Formula; Space group; Case; Theory; Remark; Result
oxygen vacancy (V_O) close to the interface between amorphous Al₂O₃ and amorphous SiO₂; -; within a-Al₂O₃, 2.6 Å beyond interface 1, first shell of 3 Al; HSE06; "one site in one model; one charge is only metastable; the glass itself may hold the carrier; not converged with the cell's size; this method missed its lab check"; "transition level above valence band of amorphous Al2O3 (0/-2) 5.45 eV; transition level below conduction band of amorphous Al2O3 (0/-2) -0.02 eV; transition level above valence band of amorphous SiO2 (0/-2) 5.97 eV; transition level below conduction band of amorphous SiO2 (0/-2) 1.50 eV"
Ga1 K1; Pnma; r2SCAN-optimized geometry with lattice parameters b < c < a; HSE06; this method found a gap on its coarse mesh, which may be false; mean Fermi velocity 5.92 ×10⁵ m/s